Computed values

crystal  case  method  remark  result
amorphous HfAl2O5  reaction Hf-O + H2 → Hf-H + H-O of one molecule with one Hf-O bond, at one 2 Å bond picked as typical, with the attacked Hf bonded to 7 O, and the leaving O to 1 Al and 2 Hf at angles of 103° and 121° to the bond, before the molecule comes  r²SCAN+rVV10  a learned potential made the glass  QTAIM charge of the attacked Hf center 2.61 e; AIM charge on the departing oxygen atom -1.42 e
amorphous phase of Hf2Si2O5N2  reaction Hf-O + HCl → Hf-Cl + H-O of one molecule with one Hf-O bond, at one 2.02 Å bond picked for a low transition state, with the attacked Hf bonded to 3 O and 2 N, and the leaving O to 1 Si and 1 Hf at an angle of 104° to the bond, at the transition state  r²SCAN+rVV10  a learned potential made the glass; the attacked bond doesn't fully break  QTAIM charge of the attacked Hf center 2.53 e; AIM charge on the departing oxygen atom -1.50 e; net Bader charge on the reacting molecule's Cl -0.38 e; transferred-H Bader charge 0.39 e
amorphous La2Hf2O7  reaction Hf-O + H2 → Hf-H + H-O of one molecule with one Hf-O bond, at one 2.15 Å bond picked for a low transition state and for a low product, with the attacked Hf bonded to 6 O, and the leaving O to 2 Hf and 2 La at angles of 90°, 123° and 126° to the bond, at the transition state  r²SCAN+rVV10  a learned potential made the glass; other bonds change too  QTAIM charge of the attacked Hf center 2.51 e; AIM charge on the departing oxygen atom -1.33 e; q_Bader(attacking H of the molecule) -0.38 e; transferred-H Bader charge 0.28 e
amorphous phase of HfSiO4  reaction Hf-O + HBr → Hf-Br + H-O of one molecule with one Hf-O bond, at one 1.99 Å bond picked for a low transition state, with the attacked Hf bonded to 5 O, and the leaving O to 1 Si and 1 Hf at an angle of 109° to the bond, before the molecule comes  r²SCAN+rVV10  a learned potential made the glass  QTAIM charge of the attacked Hf center 2.59 e; AIM charge on the departing oxygen atom -1.46 e